DFT results

DFT-r2SCAN gives MgP4 (magnesium tetraphosphide) [P21/c] an average electron effective mass of 0.50 m_0.
r2SCAN+rVV10 gives Cd3PCl3 [P-3m1] an average electron effective mass of 0.28 m_0.